Calculated properties

| formula | system | theory | remark | result |
|---|---|---|---|---|
| hydroxylated In<sub>2</sub>O<sub>3</sub> (bixbyite) (111), 3.4 bridging OH/nm^2 | reaction O-H* + SiH(NMe2)3 → O-SiH(NMe2)2* + HNMe2 (first ligand exchange), surface cell area 1.78 nm² | HSE06-D3(BJ)//r2SCAN+rVV10 | not checked against measurements | adsorption energy of the reactant before it reacts (negative values mean binding) -1.21 eV; E(separated products) − E(separated reactants) -1.63 eV; ΔE<sub>rxn</sub> from the separated reactants to the separated products, at the most favourable site found -1.76 eV; E(adsorbed products) − E(separated reactants), before desorption -2.13 eV; ΔE<sub>des</sub> of the gaseous product 0.49 eV |
| AlN | N<sub>i</sub> center, charge +1, spin 1, about Cs symmetry, nucleus: Al with 4 N at 1.87 to 1.90 Å, 4.46 Å from the atom with the most spin, mean of 2 alike | r2SCAN on HSE06 geometries | - | e²qQ/h of ²⁷Al -2.72 MHz; site spin magnetisation (Voronoi-cell integration) 0.004 electrons |